First-principles data

DFT (r2SCAN) gives Ca3Ag [No. 221] (remark: doubtful: it includes the strain energy of another functional's geometry) an alloy formation energy referenced to the Fm-3m phases of calcium and silver of -2.128 meV per atom.